Relaxed structures from a DFT study of these cases:
- an O vacancy with added 2 H near the interface of Al2O3 on As-terminated In0.5Ga0.5As(001)
- an O vacancy near the interface of Al2O3 on As-terminated In0.5Ga0.5As(001)

They can include metastable forms and reference structures, such as a clean host or a free molecule. Learned potentials proposed many of the starting structures, and made any amorphous part.

A periodic cell (Al58As56Ga24H6In24O80, charge -1, net moment 1 μB), relaxed in r2SCAN:
248
Lattice="11.849 0 0 0 11.7451 0 -0.5169 -0.4714 31.2563" pbc="T T T"
As 0.962 0.745 0.223
As 7.945 2.12 0.195
As 4.142 4.703 0.166
As 8.125 7.721 0.253
As 10.634 4.787 0.375
H 5.246 5.724 0.392
As 0.647 6.465 0.468
As 3.494 9.348 0.607
As 9.61 9.682 0.641
In 11.802 2.734 1.576
In 5.803 8.698 1.561
Ga 2.664 11.444 1.607
Ga 8.529 -0.009 1.729
In 5.728 2.917 1.664
Ga 2.622 5.682 1.878
Ga 9.01 5.894 1.851
In 11.693 8.563 1.891
As 4.128 1.265 3.019
As 10.088 1.348 3.117
As 7.392 4.374 3.121
As 4.191 7.149 3.177
As 7.275 10.138 3.216
As 1.433 4.082 3.301
As 1.406 10.088 3.303
As 10.144 7.227 3.52
Ga 8.692 2.777 4.598
Ga 2.857 2.671 4.685
In 5.717 5.668 4.704
Ga 2.817 8.585 4.687
In 5.668 11.609 4.66
In 11.591 11.561 4.68
In 11.731 5.591 4.8
Ga 8.662 8.686 4.786
As 1.438 1.226 6.142
As 7.342 1.29 6.108
As 4.19 4.131 6.182
As 10.047 4.152 6.182
As 1.48 7.116 6.193
As 7.31 7.145 6.19
As 4.145 10.079 6.166
As 10.059 10.104 6.221
In 11.691 2.692 7.639
Ga 2.818 5.615 7.637
Ga 8.699 5.655 7.648
In 11.685 8.577 7.65
Ga 8.686 11.567 7.634
In 5.775 2.687 7.682
In 5.732 8.61 7.675
Ga 2.768 11.503 7.656
As 4.164 1.201 9.134
As 10.089 1.22 9.105
As 1.441 4.169 9.108
As 7.359 4.175 9.142
As 4.167 7.07 9.111
As 10.084 7.101 9.125
As 1.425 10.033 9.144
As 7.359 10.075 9.116
Ga 2.799 2.689 10.587
Ga 8.739 2.674 10.579
In -0.167 5.613 10.609
In 5.74 5.618 10.635
Ga 2.798 8.513 10.583
Ga 8.716 8.59 10.597
In 5.762 11.482 10.643
In 11.66 11.498 10.623
As 4.2 9.923 12.048
As 1.428 1.237 12.053
As 7.395 1.213 12.079
As 4.174 4.103 12.105
As 10.106 4.091 12.056
As 1.448 7.06 12.078
As 7.347 7.111 12.059
As 10.085 10.021 12.111
Ga 8.715 5.581 13.448
Ga 2.819 11.435 13.415
In 5.798 2.63 13.6
In -0.148 2.672 13.616
Ga 2.794 5.57 13.572
In -0.131 8.545 13.568
Ga 8.72 11.49 13.611
In 5.768 8.504 13.654
As 4.178 1.061 14.915
As 10.08 6.978 14.901
As 1.47 10.093 14.942
As 7.34 4.232 15.015
As 10.098 1.226 15.122
As 1.441 4.137 15.106
As 4.138 6.991 15.098
As 7.345 10.043 15.105
Ga 2.775 2.459 16.413
Ga 8.69 8.384 16.393
Ga 8.718 2.812 16.483
In -0.162 5.684 16.546
Ga 2.813 8.618 16.45
In -0.047 -0.181 16.601
In 5.533 11.304 16.636
In 5.671 5.494 16.67
As 10.666 9.364 17.509
H 8.396 0.244 17.802
As 7.289 1.276 17.797
As 1.037 7.635 17.836
As 2.038 0.652 17.85
As 4.483 3.409 17.861
As 7.382 7.008 17.985
As 10.047 4.34 18.114
As 4.147 9.72 18.209
H 1.995 6.939 18.865
H 10.416 9.504 18.974
Al 5.904 8.428 19.253
Al 2.867 4.048 19.421
O 1.261 4.699 19.741
H 6.254 5.364 19.675
Al 8.901 5.968 19.686
O 9.576 -0.259 19.759
Al -0.245 3.732 19.826
O 6.784 9.798 19.989
O -0.05 1.972 20.084
Al 1.553 1.135 20.153
Al 7.44 1.771 20.212
O 9.563 7.459 20.209
O 4.485 0.528 20.341
Al 10.34 1.052 20.52
O 9.109 2.356 20.512
O 3.638 5.256 20.541
Al 8.271 10.652 20.5
Al 4.469 2.174 20.637
O 2.652 2.607 20.681
O 6.116 2.863 20.685
Al 5.581 11.016 20.665
Al 5.294 5.857 20.803
O 5.239 7.64 20.837
O 7.14 0.213 21.043
Al 1.986 5.977 20.965
O 8.568 5.104 21.339
O 1.222 -0.027 21.378
O 2.56 7.621 21.427
O 11.013 4.055 21.5
O 0.305 6.551 21.617
Al 9.999 8.266 21.631
O 9.095 9.844 21.847
Al 9.257 3.501 21.893
O -0.257 9.056 21.915
Al 4.051 8.451 21.964
O 4.721 10.147 22.013
O 10.485 0.721 22.28
O 6.155 5.306 22.339
O 4.372 2.824 22.425
Al 6.137 3.479 22.399
O 1.868 4.856 22.445
Al 1.075 7.958 22.435
Al 0.694 10.514 22.448
O 7.763 2.704 22.609
Al 2.635 3.295 22.621
Al 0.092 5.11 22.573
Al 7.88 6.011 22.765
O 9.255 7.224 22.929
O 1.976 9.489 23.076
Al 9.73 10.854 23.179
Al 11.36 1.892 23.303
O 1.189 2.487 23.265
O 10.072 3.085 23.567
Al 4.783 11.09 23.568
O 5.871 0.871 23.691
O 4.105 7.825 23.673
Al 7.482 1.543 23.914
O 11.402 10.802 23.863
O 8.468 0.073 23.96
O 3.523 0.617 24.089
O 1.226 7.381 24.123
O 6.055 3.305 24.248
O 8.296 4.951 24.245
O 7.065 7.132 24.196
O 11.396 5.263 24.278
Al 4.608 2.078 24.351
O 6.127 10.129 24.358
O 9.043 9.488 24.503
O 3.173 3.404 24.558
Al 8.788 7.761 24.57
Al 2.596 8.645 24.575
Al 5.379 7.287 24.748
Al 9.915 4.365 24.804
O 3.768 10.069 24.853
Al 7.721 10.519 24.941
O -0.096 1.518 25.015
Al 6.667 4.768 25.016
Al 1.5 2.509 25.146
O 5.093 5.592 25.247
Al 0.812 6.098 25.308
Al -0.144 -0.181 25.408
Al 3.009 -0.188 25.643
O 7.891 1.758 25.718
Al 3.593 4.699 25.756
O 2.486 5.997 25.928
O 9.541 7.046 25.938
O 1.35 10.845 25.942
Al 5.312 9.955 25.975
O 2.425 1.417 26.234
O 4.92 2.09 26.198
O 0.965 3.827 26.177
O 5.318 8.19 26.284
O 2.247 8.536 26.33
O 9.837 3.545 26.368
O 10.289 0.101 26.469
Al 9.523 1.747 26.52
O 7.112 10.338 26.582
Al 6.551 2.438 26.667
O 6.839 4.202 26.666
O 0.297 6.767 26.889
O 4.409 11.231 26.859
Al 10.59 7.613 27.201
O 11.14 9.316 27.255
Al 1.133 9.642 27.335
O 3.481 3.939 27.411
Al 3.496 2.122 27.479
Al 2.146 7.066 27.453
Al 1.107 3.744 27.924
Al 5.206 7.702 28.011
Al 10.606 10.89 27.976
Al 9.685 3.791 28.218
O 3.834 6.613 28.237
O 9.365 2.017 28.295
O 6.882 2.111 28.344
Al 6.758 4.929 28.271
Al 7.672 10.103 28.253
O 6.59 6.661 28.377
O 8.376 8.552 28.399
O 0.445 11.209 28.365
Al 4.738 -0.431 28.619
O 1.826 2.207 28.578
O 11.343 4.186 28.616
O 8.462 4.986 28.708
O 1.684 5.368 28.678
O 1.76 8.522 28.658
O 4.703 9.243 28.748
O 9.036 11.194 28.715
O 10.334 6.835 28.805
O 4.435 1.432 28.86
Al 3.618 4.966 28.937
O 6.528 11.27 28.985
Al 7.99 0.904 29.141
Al 8.432 6.926 29.065
O 5.425 4.186 29.15
O 2.969 11.112 29.172
Al 1.544 0.537 29.327
Al -0.086 5.806 29.294
Al 5.668 2.443 29.637
Al 3.065 9.343 29.564
H 9.527 9.412 30.47

A periodic cell (Al58As56Ga24H6In24O80), relaxed in r2SCAN:
248
Lattice="11.849 0 0 0 11.7451 0 -0.5169 -0.4714 31.2563" pbc="T T T"
As 0.947 0.742 0.229
As 7.951 2.093 0.208
As 4.152 4.709 0.196
As 8.126 7.738 0.26
As 10.658 4.833 0.401
H 5.258 5.734 0.392
As 0.681 6.5 0.498
As 3.486 9.36 0.632
As 9.612 9.699 0.641
In 11.814 2.756 1.569
In 5.806 8.72 1.562
Ga 2.666 11.47 1.61
Ga 8.533 0.011 1.734
In 5.739 2.94 1.673
Ga 2.639 5.707 1.901
Ga 9.017 5.934 1.864
In 11.703 8.606 1.892
As 4.128 1.301 3.019
As 10.094 1.382 3.114
As 7.401 4.408 3.12
As 4.199 7.184 3.188
As 7.274 10.171 3.215
As 1.435 4.109 3.305
As 1.411 10.128 3.31
As 10.15 7.276 3.523
Ga 8.702 2.821 4.587
Ga 2.865 2.712 4.684
In 5.729 5.708 4.701
Ga 2.823 8.629 4.684
In 11.599 11.61 4.675
In 5.673 11.654 4.65
In 11.735 5.634 4.787
Ga 8.667 8.741 4.78
As 1.44 1.277 6.139
As 7.342 1.346 6.096
As 4.188 4.187 6.178
As 10.042 4.211 6.173
As 1.474 7.169 6.182
As 7.305 7.209 6.18
As 4.147 10.136 6.157
As 10.059 10.165 6.218
Ga 8.688 -0.106 7.619
In 11.693 2.756 7.614
Ga 2.813 5.68 7.618
Ga 8.692 5.728 7.621
In 11.686 8.638 7.633
Ga 2.777 11.564 7.639
In 5.781 2.751 7.665
In 5.735 8.681 7.664
As 4.163 1.275 9.12
As 10.082 1.306 9.091
As 1.429 4.242 9.089
As 7.351 4.26 9.122
As 4.151 7.148 9.091
As 10.067 7.176 9.105
As 1.43 10.1 9.123
As 7.356 10.157 9.106
Ga 2.794 2.771 10.549
Ga 8.739 2.782 10.548
In 5.722 5.704 10.599
In 11.65 5.677 10.571
Ga 2.789 8.586 10.566
Ga 8.713 8.677 10.573
In 5.771 11.58 10.626
In 11.671 11.581 10.572
As 1.409 1.343 12.017
As 1.393 7.134 12.04
As 7.326 7.196 12.028
As 4.204 10.011 12.018
As 7.391 1.356 12.053
As 4.143 4.202 12.078
As 10.092 4.179 12.07
As 10.101 10.122 12.068
Ga 2.815 -0.199 13.331
Ga 8.678 5.684 13.427
Ga 8.772 -0.09 13.518
Ga 2.71 5.636 13.516
In -0.164 8.62 13.543
In -0.153 2.753 13.615
In 5.805 2.791 13.573
In 5.778 8.604 13.626
As 4.172 1.185 14.824
As 9.982 7.113 14.905
As 1.47 10.2 14.856
As 4.049 7.079 14.985
As 7.439 10.198 14.96
As 7.317 4.388 15.062
As 10.142 1.289 15.152
As 1.413 4.204 15.152
Ga 2.891 8.812 16.339
Ga 2.803 2.478 16.418
Ga 8.665 2.852 16.428
Ga 8.798 8.71 16.413
In 5.64 11.463 16.422
In 11.561 5.758 16.48
In 5.548 5.68 16.631
In -0.07 11.47 16.627
As 0.778 7.937 17.538
As 6.662 7.844 17.733
H 8.418 0.306 17.779
As 2.123 0.563 17.808
As 7.306 1.337 17.791
As 4.549 3.483 17.799
As 10.683 9.445 17.971
As 4.723 9.523 17.959
As 9.969 4.462 18.186
H 1.097 7.628 18.988
Al 2.934 3.946 19.421
O 1.335 4.672 19.721
O 9.606 -0.232 19.756
Al -0.219 3.746 19.858
H 6.818 5.751 19.9
Al 8.82 5.758 19.925
O -0.025 1.97 19.975
Al 1.553 1.069 20.088
Al 7.447 1.778 20.218
Al 6.965 7.899 20.214
O 4.512 0.383 20.307
O 8.986 7.489 20.259
O 6.953 9.653 20.266
Al 10.383 1.067 20.524
O 9.123 2.357 20.523
O 3.727 5.153 20.539
O 2.699 2.511 20.638
Al 8.343 10.707 20.569
Al 5.613 10.854 20.631
Al 4.468 2.001 20.732
O 6.069 2.827 20.691
Al 5.344 5.766 20.89
O 5.226 7.518 20.882
O 7.12 0.2 20.972
Al 2.046 5.853 21.012
O 1.159 -0.099 21.298
O 2.558 7.52 21.396
O 8.662 4.997 21.518
O 11.081 3.919 21.568
O 0.313 6.423 21.593
Al 9.913 8.233 21.645
H 7.267 7.292 21.792
O -0.277 8.939 21.844
O 9.152 9.85 21.885
Al 9.281 3.382 22.007
Al 4.054 8.349 21.97
O 4.714 10.047 22.002
O 10.492 0.743 22.292
Al 6.136 3.354 22.45
O 6.129 5.141 22.37
Al 1.056 7.863 22.406
Al 0.675 10.426 22.384
O 4.372 2.671 22.476
O 1.917 4.772 22.471
O 7.756 2.565 22.612
Al 0.124 5.023 22.624
Al 2.671 3.218 22.731
Al 7.842 6.075 22.78
O 9.383 7.171 22.996
O 1.955 9.4 23.03
O 1.205 2.425 23.309
Al 9.743 10.806 23.25
Al 11.367 1.867 23.352
Al 4.78 10.989 23.57
O 5.875 0.765 23.724
O 10.061 3.035 23.654
O 4.102 7.738 23.681
O 11.429 10.747 23.834
O 8.458 0.002 23.988
Al 7.471 1.47 23.975
O 3.522 0.531 24.102
O 1.224 7.298 24.098
O 6.085 3.19 24.291
O 8.284 4.911 24.263
O 11.422 5.184 24.314
O 7.101 7.092 24.292
Al 4.62 1.966 24.409
O 6.123 10.022 24.361
O 9.069 9.43 24.543
O 3.196 3.329 24.592
Al 8.845 7.691 24.618
Al 2.585 8.569 24.562
Al 5.391 7.225 24.772
O 3.758 9.985 24.846
Al 9.896 4.361 24.862
O -0.087 1.448 25.045
Al 6.679 4.691 25.036
Al 7.71 10.431 24.955
Al 1.501 2.428 25.202
O 5.102 5.516 25.235
Al 0.816 6.055 25.331
Al -0.135 -0.257 25.41
Al 3.011 -0.272 25.659
O 7.902 1.689 25.758
Al 3.608 4.639 25.785
O 2.489 5.928 25.935
O 1.352 10.77 25.942
O 9.594 6.932 25.963
Al 5.307 9.872 25.986
O 4.933 1.998 26.235
O 0.975 3.743 26.222
O 2.443 1.335 26.26
O 5.295 8.116 26.309
O 2.23 8.461 26.317
O 9.834 3.498 26.406
O 10.294 0.032 26.468
Al 9.539 1.691 26.547
O 7.099 10.259 26.591
Al 6.559 2.375 26.704
O 6.829 4.14 26.694
O 0.313 6.706 26.915
O 4.405 11.143 26.867
Al 10.603 7.543 27.242
O 11.146 9.249 27.26
Al 1.136 9.572 27.341
O 3.508 3.874 27.43
Al 3.5 2.056 27.512
Al 2.151 7.004 27.467
Al 1.101 3.677 27.966
Al 5.203 7.639 28.04
Al 10.611 10.824 27.98
O 3.832 6.546 28.249
O 9.382 1.951 28.322
Al 9.685 3.731 28.253
Al 6.757 4.872 28.3
Al 7.681 10.032 28.257
O 6.898 2.05 28.374
O 6.59 6.605 28.408
O 8.404 8.482 28.375
O 0.45 11.144 28.37
O 1.842 2.145 28.597
Al 4.746 11.245 28.632
O 11.344 4.118 28.66
O 8.461 4.929 28.736
O 1.688 5.291 28.709
O 1.776 8.464 28.659
O 9.041 11.129 28.715
O 10.346 6.769 28.84
O 4.705 9.182 28.774
O 4.451 1.362 28.882
Al 3.619 4.903 28.961
O 6.54 11.201 28.994
Al 8.44 6.871 29.087
Al 8 0.836 29.162
O 5.428 4.12 29.179
O 2.97 11.057 29.174
Al 1.544 0.475 29.338
Al -0.085 5.736 29.347
Al 3.063 9.294 29.58
Al 5.68 2.378 29.661
H 9.527 9.426 30.47

A periodic cell (Al58As56Ga24H6In24O80), relaxed in r2SCAN:
248
Lattice="11.849 0 0 0 11.7451 0 -0.5169 -0.4714 31.2563" pbc="T T T"
As 0.961 0.734 0.221
As 7.947 2.103 0.209
As 4.143 4.692 0.174
As 8.125 7.715 0.253
As 10.642 4.786 0.38
H 5.249 5.712 0.396
As 0.656 6.463 0.481
As 3.497 9.34 0.609
As 9.609 9.675 0.644
In 11.804 2.727 1.574
In 5.803 8.691 1.564
Ga 2.666 11.436 1.606
Ga 8.529 -0.017 1.737
In 5.726 2.909 1.676
Ga 2.625 5.675 1.888
Ga 9.011 5.891 1.851
In 11.693 8.563 1.896
As 4.125 1.258 3.023
As 10.091 1.344 3.12
As 7.394 4.369 3.122
As 4.191 7.146 3.183
As 7.274 10.13 3.222
As 1.431 4.075 3.305
As 1.409 10.085 3.304
As 10.143 7.223 3.52
Ga 8.694 2.775 4.597
Ga 2.857 2.667 4.687
In 5.719 5.664 4.703
Ga 2.815 8.584 4.689
In 5.667 11.605 4.662
In 11.594 11.559 4.677
In 11.729 5.588 4.799
Ga 8.664 8.682 4.786
As 1.436 1.224 6.144
As 7.341 1.29 6.108
As 4.189 4.131 6.182
As 10.043 4.154 6.185
As 1.473 7.118 6.194
As 7.31 7.142 6.189
As 4.142 10.081 6.17
As 10.062 10.104 6.22
In 11.69 2.693 7.631
Ga 2.814 5.62 7.627
Ga 8.694 5.657 7.647
Ga 8.689 11.568 7.626
In 5.775 2.689 7.678
In 5.733 8.61 7.666
In 11.682 8.58 7.653
Ga 2.767 11.508 7.657
As 4.16 1.211 9.139
As 10.087 1.226 9.101
As 1.437 4.174 9.1
As 7.353 4.179 9.147
As 4.162 7.076 9.103
As 10.073 7.109 9.13
As 7.361 10.076 9.107
As 1.425 10.039 9.151
Ga 2.795 2.709 10.581
Ga 8.738 2.679 10.571
In -0.174 5.615 10.592
In 5.723 5.623 10.625
Ga 2.806 8.523 10.576
Ga 8.702 8.595 10.598
In 5.769 11.487 10.622
In 11.658 11.51 10.617
As 1.423 1.264 12.049
As 4.221 9.93 12.044
As 7.386 1.223 12.07
As 4.159 4.124 12.121
As 10.1 4.101 12.052
As 1.449 7.062 12.059
As 7.308 7.124 12.064
As 10.074 10.038 12.106
Ga 8.675 5.58 13.416
Ga 2.854 11.477 13.367
In -0.129 8.552 13.522
In 5.793 2.641 13.585
In -0.148 2.7 13.616
Ga 2.776 5.6 13.58
Ga 8.706 11.509 13.597
In 5.753 8.514 13.693
As 10.052 6.997 14.833
As 4.179 1.08 14.917
As 1.494 10.119 14.857
As 7.324 4.239 15.015
As 10.095 1.234 15.104
As 1.435 4.166 15.138
As 7.371 10.049 15.126
As 4.08 7.02 15.158
Ga 2.768 2.457 16.43
Ga 8.797 8.43 16.384
Ga 8.702 2.794 16.456
In 11.537 5.634 16.482
Ga 2.78 8.733 16.458
In -0.06 11.489 16.495
In 5.524 11.293 16.618
In 5.676 5.519 16.676
As 0.672 7.858 17.602
As 10.652 9.44 17.72
H 8.383 0.226 17.803
As 1.998 0.631 17.811
As 7.279 1.27 17.805
As 4.49 3.418 17.867
As 7.417 7.037 17.954
As 10.006 4.316 18.14
As 4.142 9.73 18.251
H 0.94 7.664 19.078
Al 5.903 8.392 19.24
H 10.215 10.735 19.224
Al 2.878 4.058 19.426
O 1.285 4.774 19.718
H 6.274 5.374 19.68
Al 8.868 5.967 19.689
Al -0.219 3.776 19.812
O 9.68 11.41 19.796
O 6.778 9.768 19.991
Al 1.571 1.128 20.117
O -0.022 2.004 20.058
Al 7.426 1.785 20.213
O 9.567 7.44 20.215
O 4.499 0.544 20.349
O 9.121 2.301 20.509
Al 8.236 10.585 20.548
Al 10.416 1.093 20.568
Al 4.464 2.193 20.629
O 3.647 5.25 20.564
Al 5.559 10.999 20.637
O 2.642 2.608 20.662
O 6.117 2.873 20.684
Al 5.308 5.845 20.816
O 5.24 7.627 20.833
O 7.18 0.195 21
Al 2.004 5.941 21.036
O 1.165 -0.045 21.319
O 8.564 5.089 21.347
O 2.556 7.607 21.404
O 11.016 4.052 21.485
O 0.31 6.536 21.643
Al 10.028 8.226 21.637
O 9.124 9.827 21.85
Al 9.26 3.49 21.891
O -0.245 9.047 21.917
Al 4.052 8.441 21.961
O 4.726 10.137 22.003
O 10.489 0.725 22.293
O 6.157 5.293 22.348
O 4.37 2.821 22.416
Al 6.138 3.468 22.405
Al 1.085 7.952 22.442
Al 0.707 10.508 22.443
O 1.852 4.818 22.47
O 7.769 2.681 22.593
Al 0.072 5.094 22.593
Al 2.638 3.266 22.661
Al 7.879 6.004 22.781
O 9.279 7.202 22.937
O 1.995 9.481 23.06
Al 9.737 10.812 23.222
Al 11.353 1.884 23.346
O 1.192 2.444 23.287
O 10.078 3.097 23.566
Al 4.793 11.073 23.567
O 5.876 0.854 23.669
O 4.111 7.806 23.661
Al 7.481 1.536 23.921
O 11.421 10.806 23.862
O 8.471 0.062 23.952
O 3.531 0.598 24.089
O 1.24 7.375 24.123
O 6.069 3.269 24.245
O 7.076 7.152 24.165
O 8.286 4.942 24.261
O 11.395 5.257 24.294
Al 4.617 2.05 24.364
O 6.139 10.121 24.359
O 9.056 9.485 24.498
O 3.182 3.383 24.562
Al 8.797 7.752 24.572
Al 2.608 8.633 24.581
Al 5.392 7.268 24.737
Al 9.91 4.366 24.827
O 3.779 10.05 24.847
Al 6.669 4.721 25.038
Al 7.727 10.516 24.954
O -0.111 1.511 25.052
Al 1.502 2.489 25.171
O 5.109 5.57 25.236
Al 0.822 6.093 25.315
Al -0.137 -0.198 25.429
Al 3.021 -0.21 25.649
O 7.894 1.733 25.725
Al 3.602 4.685 25.764
O 2.497 5.984 25.923
O 9.55 7.033 25.936
O 1.362 10.825 25.937
Al 5.322 9.932 25.978
O 2.436 1.396 26.239
O 4.93 2.064 26.201
O 0.974 3.815 26.186
O 5.327 8.166 26.276
O 2.259 8.521 26.333
O 9.835 3.527 26.378
O 10.28 0.069 26.471
Al 9.529 1.726 26.534
O 7.121 10.314 26.587
Al 6.557 2.4 26.695
O 6.836 4.166 26.683
O 0.304 6.759 26.887
O 4.42 11.21 26.856
Al 10.594 7.596 27.21
O 11.148 9.299 27.255
Al 1.142 9.624 27.341
O 3.495 3.922 27.413
Al 3.499 2.105 27.492
Al 2.151 7.049 27.461
Al 1.11 3.731 27.936
Al 5.212 7.68 28.009
Al 10.609 10.866 27.986
Al 9.689 3.768 28.237
O 3.84 6.591 28.235
O 9.374 1.994 28.305
Al 6.761 4.907 28.286
Al 7.68 10.078 28.262
O 6.891 2.084 28.366
O 6.595 6.64 28.375
O 8.39 8.527 28.389
O 0.451 11.197 28.355
O 1.835 2.192 28.577
O 11.348 4.167 28.625
Al 4.744 11.291 28.622
O 8.465 4.965 28.716
O 1.687 5.353 28.681
O 1.765 8.503 28.66
O 4.707 9.223 28.74
O 9.042 11.171 28.726
O 10.341 6.812 28.809
O 4.444 1.41 28.863
Al 3.624 4.948 28.946
O 6.534 11.243 28.991
Al 8.438 6.907 29.073
Al 7.996 0.876 29.164
O 5.428 4.162 29.161
O 2.972 11.092 29.164
Al 1.549 0.52 29.33
Al -0.085 5.784 29.316
Al 3.071 9.325 29.566
Al 5.671 2.42 29.657
H 9.531 9.408 30.475

A periodic cell (Al58As56Ga24H6In24O80), relaxed in r2SCAN:
248
Lattice="11.849 0 0 0 11.7451 0 -0.5169 -0.4714 31.2563" pbc="T T T"
As 0.941 0.739 0.212
As 7.96 2.097 0.234
As 4.146 4.7 0.188
As 8.108 7.719 0.246
As 10.623 4.785 0.376
H 5.25 5.719 0.426
As 0.641 6.458 0.475
As 3.474 9.345 0.631
As 9.585 9.678 0.648
In 11.785 2.728 1.569
In 5.784 8.695 1.567
Ga 2.638 11.448 1.605
Ga 8.512 -0.017 1.745
In 5.708 2.91 1.673
Ga 8.988 5.899 1.84
Ga 2.603 5.682 1.885
In 11.672 8.561 1.88
As 4.088 1.275 3.014
As 10.066 1.354 3.119
As 7.366 4.382 3.111
As 4.159 7.156 3.182
As 7.241 10.143 3.222
As 1.401 4.086 3.298
As 1.367 10.098 3.291
As 10.111 7.237 3.509
Ga 8.657 2.79 4.58
In 5.62 11.618 4.646
Ga 2.82 2.681 4.68
In 5.683 5.669 4.691
Ga 2.768 8.6 4.67
In 11.554 11.563 4.673
In 11.687 5.596 4.781
Ga 8.626 8.694 4.774
As 1.388 1.24 6.131
As 7.288 1.314 6.082
As 4.075 10.11 6.148
As 4.141 4.152 6.173
As 9.992 4.175 6.168
As 1.418 7.143 6.169
As 7.261 7.161 6.174
As 10.008 10.122 6.213
In 11.631 2.707 7.604
Ga 2.756 5.651 7.596
Ga 8.64 5.676 7.629
In 5.661 8.635 7.623
In 11.624 8.592 7.636
Ga 8.619 11.592 7.599
In 5.726 2.707 7.661
Ga 2.705 11.531 7.65
As 4.098 1.246 9.121
As 10.011 1.253 9.07
As 1.366 4.213 9.055
As 7.295 4.203 9.131
As 4.091 7.114 9.069
As 10.004 7.133 9.115
As 1.353 10.057 9.138
As 7.264 10.111 9.065
Ga 2.727 2.769 10.529
Ga 8.591 8.625 10.54
Ga 8.676 2.7 10.556
In 11.6 5.622 10.569
In 5.659 5.67 10.577
Ga 2.731 8.541 10.558
In 5.688 11.513 10.609
In 11.554 11.519 10.582
As 1.325 1.321 11.946
As 10.02 4.128 12.05
As 1.368 7.07 12.038
As 7.233 7.154 12.038
As 4.132 9.957 12.029
As 9.916 10.072 12.047
As 7.312 1.25 12.054
As 4.081 4.203 12.072
Ga 2.717 11.538 13.266
Ga 8.591 5.617 13.411
In 11.521 8.519 13.398
In 5.743 2.749 13.505
In -0.211 2.703 13.575
Ga 2.713 5.643 13.585
Ga 8.59 11.525 13.612
In 5.685 8.544 13.667
As 1.212 10.197 14.625
As 4.131 1.134 14.741
As 9.964 6.996 14.854
As 7.25 4.285 15.022
As 10.023 1.26 15.079
As 1.386 4.14 15.11
As 3.992 7.118 15.163
As 7.283 10.029 15.167
Ga 2.552 8.928 16.187
Ga 2.804 2.44 16.31
Ga 8.646 2.813 16.454
In 11.508 5.618 16.462
Ga 8.799 8.462 16.469
In 11.538 11.337 16.452
In 5.419 11.407 16.513
In 5.57 5.552 16.68
As 0.639 7.858 17.453
H 8.323 0.178 17.666
As 1.81 0.623 17.732
As 7.253 1.249 17.744
As 4.463 3.39 17.837
As 10.611 9.385 17.932
As 3.373 10.474 17.905
As 7.391 6.972 17.977
As 10.049 4.257 18.142
H 1.098 7.657 18.883
Al 2.927 4.072 19.448
O 5.572 9.819 19.385
Al 6.361 8.359 19.609
O 9.624 -0.194 19.738
O 1.333 4.779 19.73
H 6.293 5.239 19.72
Al 8.954 5.89 19.716
Al -0.149 3.737 19.831
O 0.079 1.963 20.039
H 7.877 9.096 19.994
Al 1.697 1.079 20.169
Al 7.523 1.591 20.16
O 9.715 7.322 20.243
O 4.24 0.523 20.406
Al 10.459 1.057 20.525
O 9.149 2.291 20.527
Al 8.459 10.544 20.472
O 2.683 2.633 20.649
O 3.712 5.258 20.569
Al 5.36 10.993 20.592
Al 4.489 2.162 20.669
O 6.194 2.657 20.72
O 7.083 -0.077 20.806
Al 5.389 5.775 20.877
O 5.463 7.562 21.013
Al 2.068 5.938 21.057
O 1.281 -0.076 21.366
O 8.619 5.041 21.371
O 2.666 7.592 21.435
O 11.084 4.023 21.496
Al 10.115 8.205 21.637
O 0.4 6.522 21.668
Al 9.314 3.438 21.91
O -0.15 9.012 21.926
O 9.257 9.826 21.872
Al 4.16 8.4 22.028
O 4.739 10.114 22.055
O 10.577 0.718 22.287
O 4.42 2.815 22.421
Al 6.222 3.366 22.416
O 6.232 5.192 22.384
O 1.925 4.811 22.49
Al 1.172 7.935 22.474
Al 0.773 10.48 22.466
O 7.85 2.625 22.649
Al 0.136 5.074 22.605
Al 2.703 3.269 22.703
Al 7.948 5.956 22.805
O 9.326 7.182 22.936
O 2.052 9.458 23.113
Al 9.813 10.826 23.222
Al 11.428 1.864 23.346
O 1.263 2.437 23.303
O 10.156 3.077 23.581
Al 4.846 11.047 23.601
O 5.929 0.829 23.675
O 4.174 7.776 23.721
O -0.365 10.787 23.88
O 8.529 0.042 23.97
Al 7.534 1.507 23.974
O 3.589 0.576 24.126
O 7.133 7.109 24.187
O 1.311 7.344 24.152
O 6.129 3.217 24.274
O 8.35 4.903 24.285
O -0.391 5.237 24.308
Al 4.674 2.02 24.405
O 6.195 10.093 24.382
O 9.116 9.46 24.519
O 3.249 3.362 24.589
Al 8.856 7.732 24.573
Al 2.667 8.61 24.619
Al 9.977 4.336 24.843
Al 5.46 7.241 24.787
O 3.839 10.029 24.888
Al 6.725 4.687 25.044
Al 7.79 10.486 24.964
O -0.037 1.486 25.055
Al 1.557 2.465 25.191
O 5.168 5.539 25.263
Al 0.881 6.064 25.338
Al -0.077 -0.216 25.444
Al 3.075 -0.233 25.683
O 7.943 1.695 25.768
Al 3.66 4.665 25.793
O 9.604 7.007 25.938
O 2.554 5.962 25.956
Al 5.384 9.918 26.006
O 1.416 10.803 25.965
O 4.98 2.036 26.236
O 1.03 3.797 26.202
O 2.488 1.376 26.267
O 5.392 8.152 26.316
O 9.891 3.499 26.397
O 2.311 8.499 26.367
O 10.343 0.061 26.491
Al 9.578 1.704 26.567
O 7.176 10.315 26.603
Al 6.606 2.379 26.724
O 6.885 4.141 26.699
O 0.352 6.733 26.911
O 4.475 11.19 26.891
Al 10.64 7.579 27.211
O 11.193 9.281 27.267
O 3.547 3.902 27.44
Al 1.186 9.602 27.362
Al 3.545 2.086 27.521
Al 2.201 7.027 27.489
Al 1.157 3.716 27.953
Al 5.259 7.669 28.046
Al 10.657 10.848 28.001
O 9.419 1.98 28.336
Al 9.735 3.754 28.258
Al 6.804 4.886 28.3
O 3.889 6.577 28.266
Al 7.727 10.071 28.276
O 6.938 2.071 28.396
O 6.639 6.619 28.39
O 8.422 8.515 28.399
O 0.498 11.171 28.376
O 1.879 2.179 28.599
O -0.455 4.157 28.639
O 8.508 4.952 28.725
O 1.734 5.341 28.695
O 1.801 8.481 28.686
O 9.089 11.16 28.74
Al 4.788 11.273 28.655
O 10.374 6.803 28.811
O 4.745 9.207 28.784
O 4.487 1.393 28.895
Al 3.673 4.933 28.969
O 6.581 11.227 29.016
Al 8.473 6.893 29.073
Al 8.042 0.862 29.191
O 5.473 4.149 29.19
O 3.011 11.082 29.19
Al 1.584 0.506 29.347
Al -0.042 5.786 29.303
Al 3.1 9.314 29.591
Al 5.715 2.407 29.68
H 9.497 9.423 30.479
